GGA-PBEsol predicts that MnIr2Zn (space group P4/mmm) (remark: not the ground state) has a C12 of 104.0 GPa, a C13 of 195.6 GPa, a C33 of 352.1 GPa, a C44 of 136.2 GPa, a maximum local spin moment of 0.799 μB and a ν_VRH of 0.284.